Simulation summary

Compound; Space group; Case; Theory; Remark; Ionization potential [eV]
cubic RbBr; Pm-3m, No. 221; (110) slab, t_film = 22.4 Å; r2SCAN meta-GGA; -; 5.47
ordered Mg0.5Zn0.5Cl2; -; two-dimensional structure; DFT (PBEsol); -; 7.86
trigonal ordered In0.5Al0.5Sb; P3m1, No. 156; (11-20) slab, t_film = 9.1 Å; DFT-LDA; -; 5.07
rhombohedral Si2CGe; R3m, No. 160; (11-20) slab, t_film = 3.5 Å; PBE+D3(BJ); -; 4.89
trigonal Al4N3P; P3m1, No. 156; (11-20) slab, t_film = 4.9 Å; DFT-LDA; -; 5.23
orthorhombic SnMg2O4; Pbam, No. 55; (100) slab, t_film = 5.2 Å; r2SCAN meta-GGA; -; 6.88
hexagonal ordered In0.5Ga0.5S; P63mc, No. 186; two-dimensional structure, 2L; DFT-LDA; doubtful; 6.55
rhombohedral Bi2MnTe4; R-3m, No. 166; two-dimensional structure, 2L; vdW-DF-cx; -; 4.77
rhombohedral BiSbS3; R3m, No. 160; two-dimensional structure, 1 ML; PBE+D3(BJ); doubtful; 6.05
BN; -; C substituting for N (C(N)) in a sheet, x_C = 11.1%; HSE06@PBE; -; 6.10
monoclinic SiGe2N4; P21/m, No. 11; (010) slab, t_film = 6.0 Å; DFT (PBEsol); -; 6.25
rhombohedral Na2HCl; R-3m, No. 166; (11-20) slab, t_film = 3.7 Å; HSE06@PBE; -; 5.64